| Formula | System | Theory | Remark | Initial-state zinc 1s core-electron binding energy minus its mean value in the film without defects [eV] | Initial-state Zn 1s core-level binding energy shift relative to the same atom in the defect-free structure [eV] |
|---|---|---|---|---|---|
| amorphous InGaZnO₄ (a-InGaZnO₄) | Zn atom (bonded to 5 O; to 6 O without the defect; 3.79 Å from the defect) at an O vacancy (charge +2; the missing O was bonded to 2 Ga and 1 Zn; nearest metals Zn at 1.6 Å, Ga at 2.3 Å, Ga at 2.3 Å, Ga at 2.6 Å and Ga at 3.2 Å) | r2SCAN | not checked against measurements; a learned potential made the glass; without the cell's charged background, about 0.2 eV higher per unit of positive charge; with the core hole its sign may differ | 0.04 | 0.53 |